Calculated properties

Crystal & Space group & Theory & Remark & Compound formation energy from RPA total energies [eV atom⁻¹] \\
\hline
ZrBe2 & P6/mmm & the RPA on formation and cohesion (on r²SCAN's orbitals) & from hcp Zr & -0.20 \\